Computed values

According to rev-vdW-DF2, bond cleavage in CH3CH2I* to yield CH2CH2I* and H* on Mo(110) with an acetylacetonate adlayer of 2.3 ligands nm⁻² (1.75 nm² cell, acac: acetylacetonate) (remark: this method missed its lab check on clean surfaces' barriers; the layer has a lower arrangement that the search missed; the path may rise further; only an estimate, as no saddle converged; a reactant or product has no intact minimum; further bonds break past the saddle) has an activation barrier relative to the adsorbed reactant of 0.28 eV.
At the hybrid DFT (HSE06) level, a carbon substitutional on cadmium in cubic Mg3CdTe4 [P-43m] (alloy with ordered site occupancies) (remark: a further charge may be stable) shows a highest stable defect charge state of 2 e and a lowest stable net charge of -2 e.
At the binary-encounter-Bethe (BEB) theory on G0W0 levels//ωB97X-D3(BJ) level, gaseous SbCl3(py) (name: trichloro(pyridine)antimony) (remark: not checked against measurements) shows an electron-impact ionisation rate coefficient for Maxwellian electrons at kT = 2 eV of 7.6e-16 m³/s, an electron-impact ionisation rate coefficient for Maxwellian electrons at kT = 3 eV of 6.4e-15 m³/s, an electron-impact ionisation rate coefficient for Maxwellian electrons at kT = 5 eV of 4.1e-14 m³/s and an electron-impact ionisation rate coefficient for Maxwellian electrons at kT = 10 eV of 2.1e-13 m³/s.
According to r2SCAN+rVV10, La,P-codoped polar orthorhombic HfO2 (Pca2₁) with 3.12% La and 3.12% P on the cation sites (zero external stress, random alloy modelled by one Hf30LaPO64 SQS) has an average effective coordination number of La of 6.8, a mean bond length of lanthanum atoms of 2.376 Å, an average effective coordination number of Hf of 6.6, a mean bond length of hafnium atoms of 2.126 Å, an average effective coordination number of P of 4.0 and a mean bond length of phosphorus atoms of 1.569 Å.
At the r2SCAN+rVV10 level, a C atom (in a molecule with no bond to the surface; bonded to 2 C and 2 Co) of intact adsorbed dicobalt hexacarbonyl tert-butylacetylene on silanol-terminated SiO2 (α-cristobalite, (101) face) with 4.9 single ≡Si–OH sites per nm² (adsorbate coverage of 0.61 per nm²) shows a minimum C–C bond length of 1.34 Å, a d_max(C–C) of 1.50 Å, a minimum bond distance r_min(C–Co) of 1.97 Å, a longest C–Co bond length of 1.98 Å and a perpendicular height above the outermost heavy atom of the adsorbate-free substrate of 2.7 Å.
At the RPBE level, Al diffusion along the Σ9 (221)[1-10] symmetric tilt grain boundary in fcc Cu (remark: the same calculation in r2SCAN missed its lab check) shows an E_a along [1-10], with any defect formation energy included of 0.84 eV, an E_a along [11-4], with any defect formation energy included of 0.84 eV, an activation energy in the easiest direction minus the bulk value of -0.79 eV and a Q_gb,min − Q_bulk + E_seg of -0.80 eV.
According to DD-PBE0 on HSE06 geometries, a manganese substitutional on hafnium in zircon-type hafnium silicate (charge -1, spin 2, about C2v symmetry, nucleus: O with 1 Si at 1.63 Å, 1 Mn at 2.10 Å and 1 Hf at 2.21 Å, 2.1 Å from the atom with the most spin, mean of 2 alike) has a ¹⁷O Fermi contact term of -7.96 MHz, a ¹⁷O anisotropic HFCC A_aniso (A∥ = A_iso + 2A_aniso) of -0.65 MHz and a ∫(ρ↑ − ρ↓) dV over the atom's Voronoi cell of 0.021 electrons.
At the r2SCAN with HSE06 band edges level, interstitial cobalt in tetragonal InAlP2 [P-4m2] (remark: a lower state may be missing) shows a ZPL energy for hole capture by the 0 charge state of 1.53 eV, a relaxation energy E_rel (hole capture, initial charge 0) of 0.23 eV, an avg. phonon energy (h⁺ capture at q = 0) of 31 meV, a lower limit on the Huang–Rhys factor for hole capture by a center of charge 0 of 7.4, a classical activation barrier to radiationless hole capture at a centre of charge 0 of 1.87 eV and a PL band width W(300 K) for hole capture by the 0 state of 0.27 eV.
According to r2SCAN+rVV10, Co adatom at a close-packed Pt(100) step (remark: this method missed its lab check on barriers) has an activation energy for adatom hopping on the upper terrace of 1.023 eV, a ledge diffusion barrier, hopping at the foot of the step of 0.692 eV, an E_a for step descent by hopping (initial state at the upper step edge) of 1.089 eV, an excess energy of the hop-down transition state over the terrace-hop transition state of 0.223 eV, a step-descent barrier by exchange, from the upper step edge of 0.835 eV and an Ehrlich–Schwöbel barrier via atomic exchange (saddle-point energy at the step minus that on the terrace) of -0.031 eV.
At the DFT (r2SCAN) level, interstitial Au in InAl7N8 [Cm] (an ordered alloy) (remark: a lower state may be missing) shows a number of unpaired spins in charge state +1 of 0.0 and a number of unpaired spins in charge state 0 of 1.
At the r2SCAN with HSE06 band edges level, a vanadium substitutional on zinc in cubic Zn4SeS3 [P-43m] (alloy with ordered site occupancies) (remark: this method missed its lab check) shows a highest stable defect charge state of 1 e and a lowest stable net charge of 0.00 e.
At the r2SCAN with half a core hole level, an O atom (neighbours In at 2.06 Å (which has 6 O), In at 2.12 Å (5 O), In at 2.13 Å (6 O), In at 2.18 Å (6 O)) in amorphous In-Ga-Zn-O (In:Ga:Zn = 3:2:1) (non-defective cell, melt-quench realization 1, spectrum broadened by 1 eV, photon energies calibrated using the experimental ZnO peak) (remark: not checked against measurements; a learned potential made the glass) shows an O K-edge absorption cross section at the 1st of 3 peaks of 0.57 Mb, an O K-edge XANES peak height (absolute cross section, 2nd of 3 peaks) of 1.16 Mb and a peak absorption cross section σ_peak at the oxygen K edge (3rd peak out of 3) of 1.19 Mb.
At the r2SCAN on HSE06 geometries level, a titanium substitutional on hafnium complexed with a fluorine substitutional on oxygen in ferroelectric orthorhombic hafnia (charge 0, spin 1/2, on the O site with 3 Hf at a mean 2.10 Å, about C1 symmetry, nucleus: F with 1 Ti at 2.15 Å and 2 Hf at 2.26 to 2.27 Å, part of the defect, 2.15 Å from the atom with the most spin) (remark: the electron may be partly the host's own) shows a ∫(ρ↑ − ρ↓) dV over the atom's Voronoi cell of 0.016 electrons.
At the DFT (r2SCAN) level, an O atom (bonded to 2 Ga and 1 Zn; 3.28 Å from the defect) at interstitial H (charge -1; as H on metal; nearest metals Zn at 1.6 Å, Zn at 2.0 Å, Zn at 2.7 Å, Zn at 2.9 Å and Zn at 3.0 Å) in amorphous Ga-Zn mixed oxide with a molar Ga-to-Zn ratio of 1:2 (remark: not checked against measurements; a learned potential made the glass; usually not the lowest form at this charge; includes a lasting rearrangement of the glass; without the cell's charged background, about 0.2 eV higher per unit of positive charge; with the core hole its sign may differ) shows an initial-state O 1s core-level binding energy shift relative to the O average in the defect-free film of 0.32 eV and an initial-state O 1s core-level binding energy shift relative to the same atom in the defect-free structure of 0.29 eV.
According to G0W0@ωB97X-D3(BJ)//ωB97X-D3(BJ), gaseous C6F14 (name: perfluorohexane) (remark: not checked against measurements) has an ionization energy of occupied level 12, counted from the highest, degenerate levels grouped of 20.5 eV, an ionization energy of occupied level 13, counted from the highest, degenerate levels grouped of 20.7 eV, an ionization energy of occupied level 14, counted from the highest, degenerate levels grouped of 21.3 eV, an ionization energy of occupied level 15, counted from the highest, degenerate levels grouped of 21.7 eV, an ionization energy of occupied level 16, counted from the highest, degenerate levels grouped of 22.0 eV and an ionization energy of occupied level 17, counted from the highest, degenerate levels grouped of 23.0 eV.
According to HSE06 ΔSCF on r2SCAN+rVV10 geometries, a surface O atom (bonded to H and 2 Zn; donating an H bond to O; 0.2 Å above the adsorbate-free surface's top heavy atom) beside intact adsorbed H2S on hydroxylated (0001) surface of wurtzite ZnO with 5.6 bridging OH groups per nm² (adsorbate coverage of 0.92 per nm²) (remark: its lab check passed, but had no case like this; the slab has an unscreened polarization field; the slab's own field lowers the top's lines by roughly 0.2 eV against the substrate's; at best metastable, as a reacted form is lower; a bond of the surface opens) has an O 1s binding energy (referenced to the vacuum level of the adsorbate-free surface, calibrated to one measured line) of 533.33 eV and an O 1s relative binding energy (substrate line set to zero) of 0.22 eV.
According to LC-ωPBE, a Ga dangling bond with two As and one O back-bond near the Al2O3/cation-terminated In0.5Ga0.5As(001) interface (0.5 Å into the In0.5Ga0.5As from interface 1, the upper cation-terminated (001) face of In0.5Ga0.5As against Al2O3, total charge 0, reaction: among the atoms of Ga• + NH3, a step that breaks N-H and forms Ga-H and Al-O) (remark: one path at one site in one model; a more direct path may be much lower; an end point may not be fully relaxed; not checked against measurements) has an activation barrier in the forward direction of 1.78 eV.
At the harmonic transition-state theory on r2SCAN+rVV10//rev-vdW-DF2 level, the reaction Cu(P(CH3)3)(Cp)* → Cu(cyclo[CCHCHCHCH])(P(CH3)3)* + H* on Al-terminated θ-CuAl2(001) precovered with 6.0 C2H5 per nm² (1.83 nm² cell) (remark: the same calculation in rev-vdW-DF2 missed its lab check on clean surfaces' barriers; the barrier may be too high, as the path starts above the reactants' lowest state; the surface itself rearranges; the layer rearranges into a higher form than its reference, and a lower one may exist; the search may have missed a lower arrangement of the layer; may be too fast, as any rise to the separated fragments isn't counted) shows a log10 of the unblocked reaction probability per gas-surface encounter at 300 °C (no blocking by the layer) of -23.1.
At the DFT (PBEsol) level, the band of the antisymmetric C-H stretch of CH2 bonded to C and Si (mixed with the antisymmetric C-H stretch of CH3 bonded to C; one mode per cell) at the reacting site after the step O-H* + Si(nPr)Cl3 → O-Si(nPr)Cl2* + HCl on hydroxylated α-Al2O3(0001) surface with 15.3 bridging OH groups per nm² (computational cell 1.4 nm² in area) (remark: not checked against measurements; the product may have lower forms; rough, from few k-points) shows an IR intensity per cell summed over both in-plane directions of 26 km/mol.
According to rev-vdW-DF2 on r2SCAN+rVV10 geometries, the reaction Si-Si + HCl → Si-Cl + H-Si of one molecule with one Si-Si bond in hydrogenated amorphous silicon (a-Si:H) containing 10% hydrogen (H12Si108 supercell) (single bond picked as typical, 2.29 Å, attacked Si with 1 H and 3 Si, leaving Si with 4 Si, bond angles to it 103°, 113° and 123°) (remark: not checked against measurements; a learned potential made the glass; some cells of the glass have a lower form) has an energy of the unreacted molecule adjacent to the bond vs. the isolated molecule and guest-free glass of 0.84 eV.
According to hybrid DFT (HSE06), a bismuth substitutional on aluminum in cubic GaAl3P4 [P-43m] (alloy with ordered site occupancies) has a ZPL energy for hole capture by the 0 charge state of 1.30 eV, a relaxation energy E_rel (hole capture, initial charge 0) of 0.17 eV, an avg. phonon energy (h⁺ capture at q = 0) of 40 meV, a lower limit on the Huang–Rhys factor for hole capture by a center of charge 0 of 4.1, a classical activation barrier to radiationless hole capture at a centre of charge 0 of 1.95 eV and a vertical emission energy for radiative hole capture by the 0 state of 1.14 eV.
At the r2SCAN+rVV10 level, (Na, F) co-substituted perovskite BaTiO3 (1 Na on Ba sites and 1 F on O sites per 8 formula units) (space group P1, fully optimized lattice, most stable atomic arrangement found) (remark: not checked against measurements; functionals give different space groups) shows a max. O displacement from ideal site of 0.07 Å and a max. F displacement from ideal site of 0.03 Å.
At the ωB97X-D3(BJ) level, the gas-phase conversion of SiCl(CH3)3 to SiCl(CH3)2(SCH3) via protonolysis by CH3SH with release of CH4 shows an activation entropy at 298 K and 1 bar relative to the separated reactants on the singlet surface of -168.0 J/(mol K) and a ΔZPE‡ (singlet, relative to separated reactants) of 1.7 kJ/mol.
At the HSE06 on r2SCAN geometries level, Ag interstitial at the perfect screw (0°) dislocation in cubic silicon (Si) [Fd-3m] (Burgers vector 1/2⟨110⟩, line along ⟨110⟩, core structure: glide set, reconstructed with a double period, one defect per 15.4 Å of line) (remark: the same calculation in r2SCAN missed its lab check; the clean core has a lower form, which was corrected for) shows a defect–dislocation binding energy at E_F = E_V + 0.22 eV, positive for attraction of 1.44 eV and a defect–dislocation binding energy at E_F = E_V + 0.95 eV, positive for attraction of 1.45 eV.
According to HISS, vanadium (V, which isn't a vacancy) on B's site in BN [F-43m] (net spin 2 μB at charge 0 and 3 μB at charge -1) (remark: this method missed its lab check) has a transition level ε(0/-1) measured from the VBM of 5.91 eV and a transition level ε(0/-1) measured down from the CBM of 0.74 eV.
At the PBEsol on HSE06 geometries level, a zirconium substitutional on aluminum complexed with a boron substitutional on aluminum in aluminum nitride (AlN) (charge -1, spin 1, about Cs symmetry, nucleus: Zr with 5 N at 2.13 to 2.60 Å, part of the defect and with the most spin) (remark: hardly checked against measurements for such a metal; sensitive to the k-mesh; the orbital term is left out, and may be large; the isotropic part lacks core polarization) shows a ⁹¹Zr anisotropic hyperfine coupling constant b (A∥ = a + 2b) of 6.27 MHz.
At the level of a mean-field microkinetic model on rev-vdW-DF2 (worse than guessing on published processes), thermal CoSi2 ALD on the Co/Si termination of CoSi2(110) with an added H2 pulse after each Co(iPr-dad)2/SiH4 sequence (doses: 10 Pa for 2 s then 100 Pa for 10 s then 100 Pa for 10 s, with 5 s purges, iPr-dad: 1,4-diisopropyl-1,4-diazabutadiene) (remark: this model missed its lab check; the model has no sink for the precursor's carbon, so any that stays limits growth; no growth of CoSi2, with solid Si3N4 favoured; that may be false, as this functional puts deposition too far uphill; not yet steady) shows a net number of Co atoms deposited per unit area per cycle at 100 °C of 0.00 atoms/nm² and a net number of Si atoms deposited per unit area per cycle at 100 °C of 0.00 atoms/nm².
According to ωB97M-V/SMD//B3LYP-D4 with no outer waters, aqueous [Hf(C9H6NO)(OH)(H2O)5]²⁺ (dodecahedral, singlet, ligand bound by 1 phenolic O and 1 ring N; ligand, in any protonation state: 8-hydroxyquinolinate) has an E_HOMO of -8.251 eV, a LUMO level (possibly a diffuse orbital) of -0.119 eV, a continuum solvation free energy ΔG_solv of -847.7 kJ/mol and an electric dipole moment with respect to the center of mass of 16.33 D.
At the PBEsol (partly with r2SCAN force constants) + T-matrix level, a zirconium substitutional on silicon in beta-silicon nitride (neutral charge state) (remark: not checked against measurements; this method makes the pure crystal's conductivity far too high) shows a lowest phonon resonance frequency (sharp or broad resonance) in the scattering phase shifts of 3.8 THz.
According to optB88-vdW//rev-vdW-DF2, the reaction SiH2I2* → SiH2I* + I* on Co/Si-terminated CoSi(100) precovered with 2.6 acac per nm² (1.56 nm² cell, acac: acetylacetonate) (remark: the same calculation in rev-vdW-DF2 missed its lab check on clean surfaces' barriers; the clean surface's cell may differ in width) has a transition-state destabilization relative to the clean surface, both energies referenced to the gas (positive = less stable) of 1.23 eV.
According to r2SCAN ΔSCF on r2SCAN+rVV10 geometries, an Al atom (in CH3Al; bonded to C, and to 3 Co of the surface) of reacted AlHMe2 (split into CH3Al (on Co), H (on Co) and CH3 (on Co)) on bare Co(0001) (coverage 1.19 per nm²) (remark: its lab check passed, but had no case like this; its calibration, in a metal, may not carry over; other products may be lower) has an Al 2p3/2 core-level binding energy (CLBE, Fermi-level reference, aligned to one measured peak) of 72.50 eV.
At the r2SCAN+rVV10 level, Sr-substituted polar orthorhombic ZrO2 with Sr on 6.25% of cation sites and 3.12% of the O sites vacant to compensate it (on a (111) polar-phase template at +2% epitaxial strain, in its own energetically favored orientation, one Zr30Sr2O62 quasirandom configuration) (remark: not checked against measurements; the best-oriented polar phase is strongly distorted) shows an energy difference ΔE w.r.t. the monoclinic (m) film of -22.5 meV per formula unit.